Simulation summary

r²SCAN run on zinc indium titanium oxide (ZnIn2TiO6) (R3, No. 146), substitutional nitrogen impurity at the oxygen site (3-fold site), 1 in 24 finished: M_tot per cell = 1 Bohr magnetons, largest atomic spin magnetic moment = 0.661 Bohr magnetons
HSE06 run on intermetallic Sr2Pd5Au5 (Pmmm, No. 47), substitutional barium impurity at the strontium site (next to 6 Au and 12 Pd), 1 in 4 (remark: doubtful: it includes the strain energy of another functional's geometry) finished: substitution energy = -0.09 eV
HSEsol+SOC run on HfTiNbN3 (P3m1), (11-20) surface, 9.3 Å film finished: workfunction = 2.94 eV
WC run on Sc2NiZn3 (R-3m) finished: D(E) averaged from about 0.4 eV below to about 0.4 eV above E_F = 0.845 states/eV per atom
r²SCAN run on β-PbO2 (P42/mnm), Mg substituting for Pb, 1 in 8 finished: lattice constant a = 4.965 Å, lattice parameter c = 3.373 Å, average distance from the dopant site to its 6 nearest neighbors = 2.100 Å, volumetric strain based on volume per atom = -1.733 %
PET-OMAD-S (machine-learned potential) run on Bi3La6SbTe2 (C2/m, No. 12), neutral missing lanthanum atom (next to 3 Bi and 3 Te), 36-atom cell, from the pure elements finished: formation enthalpy = 2.37 eV
r²SCAN run on MgCu6Si2 (P4/mmm) finished: D(E) averaged from about 0.4 eV below to about 0.4 eV above E_F = 0.274 states/eV per atom
LAK run on rubidium strontium antimonide (RbSrSb) (P4/nmm, No. 129), (100) facet, 14.0 Å film finished: computed energy gap = 1.01 eV
SCAN+rVV10 run on orthorhombic perovskite ZnGeO3 (001), 10.0 Å film finished: IP = 7.35 eV
r²SCAN+SOC run on tantalum niobium carbide (Ta5Nb3C8) (P4/mmm, No. 123) finished: D(E) averaged from about 0.4 eV below to about 0.4 eV above E_F = 0.321 states/eV per atom
PET-OMAD-S+D3(BJ) (machine-learned potential) run on Mg6Ca3Sb2PAs3 (P31m, No. 157) finished: volume per atom = 23.1 Å³/atom
r²SCAN run on Rb2BaSn2Se4 (C2/m) (remark: doubtful) finished: m_h* (harmonic average over directions) = 0.683 mₑ